First-principles data

Formula & Symmetry & System & Functional & Remark & Result \\
\hline
Ba4BiO6 & No. 167 & (10-10) plane strained biaxially by +1.2% & BLYP & - & average DOS within approximately ±0.4 eV of the Fermi level 0.236 states/eV per atom \\
C4H10N4O2 & No. 2 & at p = 4 GPa & r2SCAN+rVV10 & - & hole effective mass mh* harmonically averaged over directions 6.211 m_0 \\
Sc3TlO & No. 221 & - & PBEsol & - & cell volume per atom 17.0 A^3/atom \\
SrPt2O6 & No. 162 & - & TM & - & average DOS within approximately ±0.2 eV of the Fermi level 1.060 states/eV per atom \\
RbCaSbBr6 & No. 162 & - & r²SCAN & - & hole effective mass mh* harmonically averaged over directions 1.930 m_0; total energy with respect to the P312-ordered phase 67.83 meV per atom \\
CrPtAl & No. 194 & - & r²SCAN & not the ground state & average DOS within approximately ±0.2 eV of the Fermi level 0.589 states/eV per atom; spin polarization near the Fermi level 30.71 %; shear modulus (VRH average) 60.94 GPa; VRH Young's modulus 161.4 GPa; C11 297.0 GPa; C12 144.2 GPa \\
ScMn2Al4 & No. 139 & - & r²SCAN & - & average DOS within approximately ±0.2 eV of the Fermi level 0.472 states/eV per atom; spin polarization near the Fermi level -29.31 %; shear modulus (VRH average) 74.53 GPa; VRH Young's modulus 175.5 GPa; C11 178.4 GPa; C12 70.20 GPa \\
ZrCo2Ge3 & I4/mmm & -3% biaxial strain in the (001) plane & r²SCAN & - & length of lattice vector a 3.798 angstrom; cell length c 24.31 angstrom; density 8.087 g/cm3; average nearest-neighbor distance 2.372 angstrom; shortest Co nearest-neighbour distance 2.259 angstrom; longest Co–neighbour distance in the first coordination sphere 2.326 angstrom \\